At the DFT-HSE06 level, La1 Li1 S2 (P-3m1) (on the lattice of LiYS2) shows an average distance from each atom to its closest neighbor of 2.705 Å and an average of the 6 shortest interatomic distances from the La site of 2.821 Å.

According to DFT-HSE06, F6 Mo1 Sr1 (P312) (+1.6% biaxial strain in the (11-20) plane, other dimensions held) has an average distance from each atom to its closest neighbor of 2.012 Å, a minimum first-shell distance around Sr of 2.417 Å and a longest center-to-vertex distance in the Sr coordination polyhedron of 2.489 Å.

According to DFT-r2SCAN, Ti4SeS (P-6m2) (on the lattice of Hf4SeS) has an average distance from each atom to its closest neighbor of 2.693 Å and a mean distance between the Ti site and its first-shell neighbors of 3.050 Å.

At the DFT-r2SCAN level, Nb1 Ru2 (I4/mmm) (on the lattice of MoRu2) shows an average distance from each atom to its closest neighbor of 2.599 Å and an average of the 12 shortest interatomic distances from the Nb site of 2.788 Å.